Simulation summary

r2SCAN predicts that a Ge dangling bond (backed by two Ge and one O) with Al in place of the Ge near the interface of GeO2 on Ge(001) (0.8 Å into the Ge from interface 1) (remark: one site in one model; one charge is only metastable; the defect moves or rebonds away from this site; the same calculation in HSE06 missed its lab check) has a transition level above valence band of Ge (-1/-2) of -0.93 eV.